| compound | space group | functional | result |
|---|---|---|---|
| LuCoO2 | R-3m, No. 166 | r²SCAN+U | electron effective mass 0.59 m_0 |
| C4H4N4O2Zn | P2_1/c, No. 14 | r²SCAN+SOC | valence-band spin splitting 0.00 meV; valence-band spin-splitting coefficient α 0.00 eV Å; conduction-electron spin splitting 0.00 meV; conduction-band spin-splitting coefficient α 0.00 eV Å |